(010) surface of NiSi (indexed in Pnma with b as the shortest axis), initially clean, following adsorption of 0.9 iodine atoms per nm², 1.13 nm² surface cell by r2SCAN+rVV10 (remark: from a provisional projection; the starting surface has a lower form) → ICOHP_avg of unbroken back bonds to Ni and Si (pre-modification, surface Si that bonds to 1 added I) -2.53 eV, ⟨ICOHP⟩ after modification (intact back bonds to Ni and Si, surface Si with 1 added I) -2.33 eV